Calculated properties

According to rev-vdW-DF2, scission of surface-bound Ru(CH3)(CO) into surface-bound Ru(CO) and CH3 on Ru(0001) has a Ru-C distance in the transition state (breaking bond) of 3.35 Å, a magnitude of the transition state's imaginary frequency (rigid slab) of 153 cm-1, a net Bader charge on the adsorbate in the transition state of -0.49 e and a zero-point correction to the forward barrier of -0.02 eV.